Calculations on V_O defect in the interface region of GeO2 on Ge(001) (2-coordinated site (all Ge) in amorphous GeO2, 0.4 Å away from interface 1) with DFT-HSE06 (remark: one site in one model; one charge is only metastable; this method missed its lab check) yield a trap energy E_T − E_V for the +1/0 transition, referenced to the Ge valence band of -0.42 eV, an E_CBM(Ge) − ε(+1/0) of 1.09 eV, a (+1/0) charge transition level above the VBM of amorphous GeO2 of 3.12 eV, a CTL (+1/0) depth below the a-GeO2 CBM of 2.07 eV, a trap energy E_T − E_V for the 0/-1 transition, referenced to the Ge valence band of 1.01 eV and an E_CBM(Ge) − ε(0/-1) of -0.34 eV.
With HSE06 ΔSCF on r2SCAN+rVV10 geometries, we obtain for an F atom (in F4W; bonded to W; one of 3 alike) of the adsorbed product of the step WF5* → WF4* + F* (earlier: WF6 dissociates at its bond to F) on bare (10-10) facet of hexagonal wurtzite ZnO (at a coverage of 0.75/nm²) (remark: not checked against measurements; the product may have lower forms; less sure, as electrons probably drifted into a level that the hole pulls down) a chemical shift ΔE_b of the fluorine 1s binding energy relative to fluorine bonded to tungsten in WF6 vapour of -2.82 eV.
Calculations on a defect pair of a P substitutional on Ge and a Hf substitutional on Ge in alpha-quartz germanium dioxide (space group P3_121, trigonal) (charge 0, spin 1/2, about C1 symmetry, nucleus: O with 1 P at 1.53 Å and 1 Hf at 2.23 Å, 2.63 Å from the atom with the most spin) with DFT-HSE06 (remark: this charge is never the stable one) yield an oxygen-17 hyperfine interaction tensor eigenvalue closest to zero of -109 MHz, an intermediate-magnitude principal value of the ¹⁷O hyperfine tensor of -109 MHz, an oxygen-17 hyperfine interaction tensor eigenvalue farthest from zero of -140 MHz and a core-polarization contribution to the ¹⁷O isotropic hyperfine coupling constant of 6.49 MHz.
Calculations on Pca2₁ Hf0.5Zr0.5O2 with 6.25% Lu on cation sites, compensated by vacancies on 1.56% of O sites (uniform cation-plane-crossing switching path through Pbcm (oxygen crosses), (111) film, ε_biax = 0%, one quasirandom Hf15Zr15Lu2O63 cell) with DFT-r2SCAN (remark: the same calculation in r2SCAN+rVV10 missed its lab check; real films switch at far lower fields) yield an intrinsic coercive field from the maximum slope of the switching path, forward of 18.5 MV/cm and an intrinsic coercive field from the maximum slope of the switching path, backward of 17.5 MV/cm.
With rev-vdW-DF2, we obtain for CH3O adsorbed on Rh(111) precovered with 1.3 acac per nm² (1.57 nm² cell, acac: acetylacetonate) a smallest bond length between O of the adsorbate and Rh of the surface of 2.12 Å, a d(C–H) in the adsorbate of 1.10 Å and a d(C–O) in the adsorbate of 1.43 Å.
Calculations on a 5-layer stack of InSe in AbbA BccB AbbA BccB CaaC stacking (registry given bottom first, anions in caps) with r2SCAN+rVV10 (remark: not checked against measurements) yield an E_b per interface of 14.89 meV Å⁻², a ΔV (top vacuum − bottom vacuum) of -1.3 mV and a vertical 2D polarization (up is positive) of -0.012 pC/m.
With DFT-r2SCAN, we obtain for an O vacancy with one H 3.4 Å away (charge 0; as H on metal; the missing O was bonded to 2 In and 1 Ga; the metals nearest to the vacant site are In at 2.0 Å, In at 2.1 Å, In at 3.4 Å, In at 3.5 Å and In at 3.7 Å) in amorphous In-Ga-O with In:Ga = 3:1 (remark: not checked against measurements; a learned potential made the glass; this form is never the stable one in HSE06) an rms width of the whole ESR spectrum from In, Ga and H hyperfine coupling of 299.2 mT, an RMS field spread σ_B of the whole In, Ga and H EPR hyperfine pattern about its center of gravity (largest single-nucleus contribution excluded) of 148.7 mT and a participation ratio P of the spin distribution (~180-atom cell, whole cell = 1) of 0.040.
Calculations on a La substitutional on Si in TiSi2 (titanium disilicide) (space group Cmcm, orthorhombic) (most stable of the symmetry-inequivalent sites, chemical-potential limits from the pure elements or the onset of spontaneous vacancies, other compounds neglected) with DFT-r2SCAN (remark: not checked against measurements) yield a La impurity formation energy in the Ti-rich limit, referenced to bulk La of 3.30 eV and a La impurity formation energy in the Si-rich limit, referenced to bulk La of 4.00 eV.
With DFT-r2SCAN, we obtain for a Pb substitutional on Hf in ordered Hf0.5Zr0.5O2 (space group P2_1, monoclinic) (atomically ordered alloy) (remark: this charge state isn't settled) a nearest-neighbour distance d_NN of Pb (neighbour: O), charge +2 of 2.04 Å, a Pb off-site displacement, q = +2 of 0.19 Å, a nearest-neighbour distance d_NN of Pb (neighbour: O), charge +1 of 2.11 Å and a Pb off-site displacement, q = +1 of 0.06 Å.
With r2SCAN on PBEsol geometries, we obtain for randomly placed F atoms on Si sites in NiSi (nickel monosilicide) (space group Pnma, orthorhombic) (defect-to-lattice-site ratio 3.1:100, corresponding to 6% of the silicon positions) (remark: a cell changed shape, which a film might not allow) a DOS at E_F of 0.27 states/(eV atom).
With DFT-r2SCAN, we obtain for a defect pair of a Zn substitutional on Ga and a Mg substitutional on Ga in GaN (gallium nitride) (overall spin moment 1 μB when the defect charge is -1, 0 μB when it is -2) (remark: the pair isn't bound at some charges; such values missed their lab check) a Franck–Condon relaxation energy in charge state -1 after a vertical transition from charge state -2 of 0.24 eV, a Huang–Rhys factor S for relaxation in charge state -1 from the geometry of charge state -2 of 4.6, an effective mode energy in charge state -1, one-dimensional -1/-2 configuration coordinate of 33 meV, a Franck–Condon relaxation energy in charge state -2 after a vertical transition from charge state -1 of 0.30 eV, a Huang–Rhys factor S for relaxation in charge state -2 from the geometry of charge state -1 of 5.4 and an effective mode energy in charge state -2, one-dimensional -1/-2 configuration coordinate of 40 meV.
Calculations on SiH2I2 + SiH2Cl2 → SiH2ISiHCl2 + HI (silylation, gas phase) with CCSD(T)//ωB97X-D3(BJ) (remark: not checked against measurements; its basis overbinds saddles with such heavy atoms, so the barrier is probably too low) yield an enthalpy of the singlet transition state relative to the separated reactants at 298 K of 220.0 kJ/mol.
With HSE06 on r2SCAN geometries, we obtain for an O atom (bonded to 1 In and 3 Zn; 1.90 Å from the defect) at interstitial H (charge -1; as a hydroxyl; nearest metals Zn at 2.4 Å, Zn at 2.5 Å, Zn at 2.5 Å, Zn at 2.5 Å and In at 3.1 Å) in amorphous In-Zn-O with In:Zn = 1:2 (remark: such values missed their lab check; a learned potential made the glass; it may ionize in a larger cell; metals trap two of the electrons, and in HSE06 such forms are almost never as stable as charge +1; includes a lasting rearrangement of the glass) a ¹⁷O QCC (C_Q) of 3.53 MHz.
Calculations on a defect pair of a Ga substitutional on Si and a Be substitutional on Si in 4H-silicon carbide (4H polytype, charge 0, spin 1/2, on the hexagonal site of Si and the hexagonal site of Si, about C1 symmetry, nucleus: C with 3 Si at 1.85 to 1.87 Å and 1 Be at 1.89 Å, with the most spin) with DFT-HSE06 (remark: not fully relaxed; probably depends on the cell's size) yield a ¹³C hyperfine A-tensor eigenvalue closest to zero of 0.18 MHz, a ¹³C hyperfine tensor eigenvalue with the second-largest absolute value of 0.47 MHz, a largest-magnitude principal value of the ¹³C hyperfine tensor of 52.4 MHz and a core polarisation term of the ¹³C isotropic HFCC of -20.0 MHz.
Calculations on a loss peak (mostly the antisymmetric C-H stretch of CH3 bonded to Si) in the infrared difference spectrum (after less before, reacting groups only, field normal to the surface, 20 cm-1 line width) of the step SiMe3* → SiMe2* + Me* (earlier: SiMe3(NMe2) dissociates at its bond to NMe2) on bare Ru(0001) (1.0 nm² cell) with r2SCAN+rVV10 (remark: not checked against measurements; the product may have lower forms) yield a magnitude of the negative IR difference peak per cell, as the intensity of one line of equal height of 2.5 km/mol.
With CCSD(T)//ωB97X-D3(BJ), we obtain for the gas-phase protolysis MoO(OH)Cl3 + H2O → MoO(OH)2Cl2 + HCl (remark: the same calculation in ωB97M-V missed its lab check on transition metals' reaction enthalpies) an enthalpy of reaction at 298 K of -5.0 kJ/mol.
With DFT-r2SCAN, we obtain for TaC (tantalum carbide) (space group Fm-3m, cubic) (under [110] uniaxial tensile stress) a transverse strain along [001] at 1% tensile strain of -0.1 %, a transverse strain along [001] at 2.5% tensile strain of -0.2 %, a transverse strain along [001] at 5% tensile strain of -0.6 % and a transverse strain along [001] at 7.5% tensile strain of -1.0 %.
Calculations on an Na atom dissolved interstitially in amorphous Ta50Si20N30 (largest-void insertion with ionic relaxation, mean of the per-site values) with DFT-r2SCAN (remark: not checked against measurements; a learned potential made the glass; an estimate, as the glass settled further at some sites) yield a solution energy with respect to elemental bulk Na of 1.19 eV.
Calculations on the aqueous cleavage of the Sn-O bond of Sn(OH)3-OSn(OH)2CH3 (a cluster model of a tin-oxo resist) by F⁻ (3 extra explicit H2O, [etchant] = 1 M, incoming ligand coordinates to the metal first) with ωB97M-V/C-PCM//B3LYP-D4 (remark: this method missed its lab check; includes the metal's uptake of water; the metal may hold too few waters; forms with a further bridge, which can be much lower, were left out) yield a G(reactant complex) − G(separated reactants) at 25 °C of -69.1 kJ/mol, a Gibbs free energy of TS2 (Sn–O bond cleavage) relative to the separated reactants at 25 °C of -48.2 kJ/mol and a relative free energy of the product complex (PC) at 25 °C, with the sum of the isolated reactants set to zero of -61.4 kJ/mol.
Calculations on Ga on Zr's site next to Sr on Zr's site in monoclinic ZrO2 (space group P21/c) (charge -3, atom: O with 1 Ga at 1.87 Å, 1 Zr at 2.02 Å and 1 Sr at 2.36 Å, 1.9 Å from the defect) with DFT-r2SCAN yield a QTAIM atomic charge of O in the ground state of -1.31 e and a Bader charge difference Δq of O (defective minus pristine crystal) of -0.01 e.
With DD-PBE0 on r2SCAN geometries, we obtain for an extra Mn atom in amorphous HfSiO4 (mean over cells' lowest sites) (remark: not checked against measurements; a learned potential made the glass) a (2+/3+) defect level above the top of the valence band of 1.72 eV and a (0/2+) defect level above the top of the valence band of 5.14 eV.
Calculations on one He atom in a-WO3 (at the minimum-energy site of one simulation cell, centre 3.01 Å from the closest atom of the guest-free glass, closest contact He···O = 3.02 Å) with r2SCAN+rVV10 (remark: not checked against measurements; a learned potential made the glass; its cells are open ones, with large voids) yield a solution energy E_sol (gas-phase reference, negative = bound) of -0.03 eV and a solution-energy zero-point correction ΔE_ZPE of 0.01 eV.
With CCSD(T)//ωB97X-D3(BJ), we obtain for the gas-phase dissociative electron attachment e⁻ + AlCl3(PMe3) → AlCl2(PMe3)⁻ + Cl (remark: not checked against measurements) a thermodynamic threshold (T = 0 K) of 3.97 eV.
With RPBE//r2SCAN+rVV10, we obtain for the reaction AlMe2* → AlMe* + Me* (further dissociation; following AlMe3 → AlMe2* + Me*; the grafted Al is bonded to four Ta of the surface) on bare Ta(110) (1.23 nm² cell) (remark: not checked against measurements) an E_a,fwd, largest local-minimum-to-saddle rise of 0.22 eV and an energy barrier of the reverse step of 0.34 eV.
Calculations on heavily cadmium-doped AlAs (F-43m, 1.4×10²¹ dopant atoms/cm³ on 6.25% of the aluminum sites) (periodically repeated neutral dopants, lattice constants fixed at the undoped r2SCAN values, no SOC) with HSE06 on r2SCAN geometries (remark: not checked against measurements) yield an E_v(doped) − E_v(undoped) for the lowest sublevel of the split edge of -0.582 eV, a spectral weight of the lowest sublevel of the split valence band edge of 13 %, a valence band edge shift due to doping (second split component from the bottom) of 0.210 eV and a spectral weight in the next-to-lowest level arising from valence band edge splitting of 83 %.
Calculations on a C atom (in C5H16NSi2; bonded to 3 H and Si; one of 5 alike) of reacted SiMe3(NHSiMe3) (split into C5H16NSi2 (on Al and N) and CH3 (on Al)) on bare AlN(10-10) (coverage 0.59 per nm²) with HSE06 ΔSCF on r2SCAN+rVV10 geometries (remark: its lab check passed, but had no case like this; other products may be lower) yield an E_B(C 1s) (adsorbate-free surface E_vac = 0, calibrated to one experimental line) of 289.14 eV.
With HSE06 on r2SCAN geometries, we obtain for an O atom (of a hydroxyl; neighbours Zn at 1.95 Å (which has 4 O), Zn at 2.03 Å (4 O); H at 0.967 Å; 0.97 Å from the defect) at interstitial H (charge -1; as a hydroxyl; nearest metals Zn at 2.5 Å, Zn at 2.5 Å, Zn at 3.3 Å, Zn at 3.4 Å and Zn at 3.6 Å) in amorphous Ga-Zn-O with Ga:Zn = 1:5 (remark: such values missed their lab check; a learned potential made the glass; it may ionize in a larger cell; metals trap two of the electrons, and in HSE06 such forms are almost never as stable as charge +1; the sign means little, as η is near 1) a ¹⁷O QCC (C_Q) of 7.26 MHz and a η (EFG) of 0.91.
Calculations on Mn substituting for Co at the Σ3 (112)[1-10] symmetric tilt boundary in fluorite CoSi2 (replacing Co at the most open boundary site, coverage of one solute atom per 1.04 nm²) with DFT-r2SCAN (remark: not checked against measurements) yield a solute binding energy relative to a substitutional site in bulk CoSi2, negative if bound of -0.72 eV.
With ωB97X-D3(BJ), we obtain for the gas-phase reaction Si(CH3)3(N(CH3)2) + SiH3NHSiH3 → Si(CH3)3(N(SiH3)2) + HN(CH3)2 (second reactant: a molecular model of an imide bridge; surface modeled: silicon nitride) a 298 K reaction entropy at 1 bar of -14.3 J/(mol K).
With DFT-HSE06, we obtain for a defect pair of a Si substitutional on Ga and a N substitutional on As in GaAs (gallium arsenide) (charge 0, spin 1/2, about Cs symmetry, nucleus: Ga with 1 N at 2.14 Å and 3 As at 2.49 to 2.52 Å, 3.3 Å from the atom with the most spin) (remark: this charge is never the stable one; probably depends on the cell's size; rough, as it's sensitive to the k-mesh; the isotropic part lacks core polarization) an A_iso(⁶⁹Ga) of 158 MHz and an anisotropic part (A∥ − a_iso)/2 of the ⁶⁹Ga hyperfine interaction of 5.31 MHz.
Calculations on Hf-site Zn near the a-HfO2/a-InGa3Zn2O8 interface (7-coordinated site (all O) in amorphous HfO2, 5.6 Å away from interface 2) with TASK (remark: one site in one model; includes a wider rearrangement of the stack; involves a charge at which the stack's own anions bond to each other; not converged with the cell's size; the same calculation in HSE06 missed its lab check) yield an effective correlation energy U_eff at charge state +1 of -0.44 eV, an effective correlation energy U_eff at charge state 0 of 0.73 eV and an effective correlation energy U_eff at charge state -1 of -0.12 eV.
With PBEsol on r2SCAN geometries, we obtain for Pd migration by the vacancy mechanism in RhAl (space group Pm-3m) (on Al's site, paired with a vacancy of Al, rich limits set by the pure elements or spontaneous vacancies, ignoring other compounds) (remark: the same calculation in r2SCAN missed its lab check; may not be converged with the cell's size; an upper bound; diffusion in real samples may be far faster) an activation energy of diffusion with equilibrium vacancies, Rh-rich of 3.20 eV and an activation energy of diffusion with equilibrium vacancies, Al-rich of 5.14 eV.